First-principles data

Q: What does r2SCAN + SOC give for holes in Mg3 N4 W1 (Pmn21, orthorhombic)?
A: The absolute Seebeck coefficient S(T = 600 K) at doping level N = 1e+18 cm⁻³ is 802 uV/K, the absolute Seebeck coefficient S(T = 600 K) at doping level N = 1e+19 cm⁻³ is 604 uV/K, the absolute Seebeck coefficient S(T = 600 K) at doping level N = 1e+20 cm⁻³ is 406 uV/K and the absolute Seebeck coefficient S(T = 600 K) at doping level N = 1e+21 cm⁻³ is 217 uV/K.

Task: estimate the HSE06 + SOC result for electrons in Cd1 Cu2 S1 Se3 Sn1 (Cm, monoclinic).
Answer: absolute Seebeck coefficient S(T = 600 K) at doping level N = 1e+18 cm⁻³ -303 uV/K, absolute Seebeck coefficient S(T = 600 K) at doping level N = 1e+19 cm⁻³ -133 uV/K and absolute Seebeck coefficient S(T = 600 K) at doping level N = 1e+20 cm⁻³ -50 uV/K

Task: estimate the HSE06 + SOC result for holes in Bi6 O20 P4 Pb1 (P-1, triclinic).
Answer: absolute Seebeck coefficient S(T = 600 K) at doping level N = 1e+18 cm⁻³ 736 uV/K, absolute Seebeck coefficient S(T = 600 K) at doping level N = 1e+19 cm⁻³ 538 uV/K, absolute Seebeck coefficient S(T = 600 K) at doping level N = 1e+20 cm⁻³ 341 uV/K and absolute Seebeck coefficient S(T = 600 K) at doping level N = 1e+21 cm⁻³ 152 uV/K

Q: What does r2SCAN + SOC give for holes in α-CaZn2(PO4)2 (remark: The holes are so heavy that they may hop rather than move in bands, which the calculation assumes)?
A: The absolute Seebeck coefficient S(T = 600 K) at doping level N = 1e+18 cm⁻³ is 761 uV/K, the absolute Seebeck coefficient S(T = 600 K) at doping level N = 1e+19 cm⁻³ is 563 uV/K, the absolute Seebeck coefficient S(T = 600 K) at doping level N = 1e+20 cm⁻³ is 364 uV/K and the absolute Seebeck coefficient S(T = 600 K) at doping level N = 1e+21 cm⁻³ is 163 uV/K.